* orthorhombic AlGaAuZr [Pmmm]: r²SCAN ħω_p (intraband, unscreened) 5.18 eV, lowest principal unscreened plasma frequency 4.82 eV, energy of the lowest plasmon mode 15.14 eV, solar-weighted absorptance of an optically thick sample 45 %, light transmittance τ_v of a 10 nm layer 24 %, hyperbolic window width 0.00 eV